Calculated properties

[DFT (LDA)] Si₄CGe₃ (space group #121), substitutional phosphorus on the carbon site, site fraction 1/8 (remark: doubtful: it includes the strain energy of another functional's geometry): substitution energy E_sub = -0.67 eV
[DFT-PBEsol] YbHg₃ (space group #194) (remark: doubtful: two programs disagree under PBEsol): heat of formation = -0.56 eV atom⁻¹
[TASK] (10-10)-oriented HgPo surface (space group #152), t_film = 13.3 Å: ionization potential = 4.46 eV
[DFT-r2SCAN] Ti4Ni2P3 (space group Amm2), (010) surface, 10.7 Å film (remark: doubtful: the smearing may have much effect on the result): E_vac − EF = 3.63 eV